Calculations on rhombohedral Li2BaIn2Sn2 [#166] with r2SCAN yield a plasma frequency of 1.59 eV, a √⟨v_F²⟩ of 4.81 ×10⁵ m/s, a product of resistivity and mean free path of 103 ×10⁻¹⁶ Ω m², a min. plasma freq. of 1.21 eV, a largest principal value of ωp of 1.75 eV and a ρ0λ along the best axis of 84.4 ×10⁻¹⁶ Ω m².

Calculations on double perovskite LiBa2OsO6 with r2SCAN yield a local magnetic moment on Os of 0.44 μ_B and a local magnetic moment on O of 0.03 μ_B.

With r2SCAN, we obtain for Rh3Pt4Zn2 [C2/m] a plasma frequency of 2.89 eV, a √⟨v_F²⟩ of 2.15 ×10⁵ m/s, a product of resistivity and mean free path of 14.6 ×10⁻¹⁶ Ω m², a min. plasma freq. of 2.39 eV, a largest principal value of ωp of 3.24 eV and a ρ0λ along the best axis of 12.2 ×10⁻¹⁶ Ω m².

With r2SCAN+rVV10, we obtain for Ba2ScZrSe6 [Fm-3m] a DOS at the Fermi level of 0.36 per eV per atom.

Calculations on orthorhombic NiIrPt2 [#65] with r2SCAN yield a CIE 1976 lightness of 88, a CIELAB a* of 0.00, a CIELAB b* of 3 and a chroma (C*ab) of 3.

With r2SCAN, we obtain for tetragonal Sc5RuAl4 [#123] an elastic constant C11 of 143 GPa, an elastic constant C12 of 69.2 GPa, an elastic constant C13 of 79.8 GPa, an elastic constant C33 of 98.8 GPa, an elastic constant C44 of 90.7 GPa and an elastic constant C66 of 93.0 GPa.

With r2SCAN+rVV10, we obtain for CsNiThSe3 [P-1] a mean Cs Bader volume of 37.5 Å^3, a mean Ni Bader volume of 14.6 Å^3, a mean Th Bader volume of 21.8 Å^3 and a mean Se Bader volume of 35.6 Å^3.

With r2SCAN, we obtain for cubic VW2Mo [#216] a DOS at the Fermi level of 0.43 per eV per atom.

Calculations on monoclinic C10H14O3S2 [#4] with r2SCAN+rVV10 shifted to the HSE06 gap yield a direct absorption onset at α = 1 μm⁻¹ of 3.81 eV, a computed excess of the optical onset over the energy gap of 0.18 eV, a direct absorption onset at α = 10 μm⁻¹ of 3.92 eV, a 589 nm absorption coefficient due to k-conserving transitions of 0.00 per μm and a maximum theoretical PV efficiency for a 0.5-micrometer-thick absorber (direct absorption only) of 0.2 %.

Calculations on triclinic EuSe2O5 [#2] with r2SCAN yield a mean Eu Bader volume of 16.2 Å^3, a mean Se Bader volume of 16.9 Å^3 and a mean O Bader volume of 14.5 Å^3.

With r2SCAN, we obtain for monoclinic Cs4Ti3S14 [#15] a r²SCAN bandgap excluding SOC of 1.49 eV.

With r2SCAN, we obtain for tetragonal Rh2TiIn [#123] a mean Bader charge on rhodium atoms of -1.03 e, a mean Bader charge on titanium atoms of 1.54 e and a mean Bader charge on indium atoms of 0.53 e.

With r2SCAN, we obtain for La2YZnS5 [Cmc21] an elastic constant C44 of 28.2 GPa, an elastic constant C55 of 61.2 GPa and an elastic constant C66 of 40.8 GPa.

With r2SCAN, we obtain for Na2SrAg2As2 [R-3m] a volume-normalised absorption cross-section of a small spherical particle in water over 400–700 nm of 9.1 μm²/μm³ and a volume-normalised absorption cross-section of a small spherical particle in water over 700–1350 nm of 2.1 μm²/μm³.

With r2SCAN shifted to the HSE06 gap, we obtain for triclinic Ba9Nb2(N3)N9 [#2] a computed excess of the optical onset over the energy gap of 0.10 eV, a direct absorption onset at α = 10 μm⁻¹ of 2.50 eV, a 589 nm absorption coefficient due to k-conserving transitions of 0.00 per μm and a maximum theoretical PV efficiency for a 0.5-micrometer-thick absorber (direct absorption only) of 16.3 %.

With r2SCAN, we obtain for hexagonal BaNi3Cu2 [#191] an elastic constant C11 of 145 GPa, an elastic constant C12 of 73.9 GPa, an elastic constant C13 of 79.9 GPa, an elastic constant C33 of 190 GPa and an elastic constant C44 of 51.4 GPa.

Calculations on rhombohedral Sc4S [#166] with r2SCAN yield a bulk modulus B0 of 65 GPa.

Calculations on tetragonal Rb2SCl4 [#139] with r2SCAN+rVV10 yield an average volume per atom of 31.3 Å³ per atom.

Calculations on triclinic C11H19Cl4N3O2Sn [#2] with r2SCAN+rVV10 yield a nitrogen 2p occupation number per atom of 3.5, an occupied N 2p band center relative to the valence band maximum of -5.01 eV, a hydrogen 1s occupation number per atom of 0.7, an occupied H 1s band center relative to the valence band maximum of -4.37 eV, a tin 5s occupation number per atom of 1.0 and an occupied Sn 5s band center relative to the valence band maximum of -7.74 eV.

With r2SCAN+rVV10, we obtain for monoclinic Ba2YAg5Se6 [#12] a B/G of 2.54, a longitudinal speed of sound of 3.55 km s⁻¹, a sound velocity vT (shear mode) of 1.80 km s⁻¹, an average elastic wave velocity vm of 2.02 km s⁻¹, a characteristic Debye temperature Θ of 205 K and a κL,min of 0.46 W/mK.

With r2SCAN+U+rVV10, we obtain for monoclinic Fe2GaCl8 [#8] a mean Fe Bader volume of 12.2 Å^3, a mean Ga Bader volume of 9.2 Å^3 and a mean Cl Bader volume of 30.5 Å^3.

Calculations on triclinic C23H18Ag2N12 [#1] with r2SCAN with spin–orbit coupling yield an energy separation of the spin-split valence bands of 0.00 meV and a conduction-electron spin splitting of 0.00 meV.

With r2SCAN, we obtain for CrRh2S4 [P4122] a mean Cr Bader volume of 9.5 Å^3, a mean Rh Bader volume of 16.3 Å^3 and a mean S Bader volume of 19.4 Å^3.

With HSE06, we obtain for monoclinic Ba2SnIr3O12 [#5] a computed direct band gap of 1.12 eV.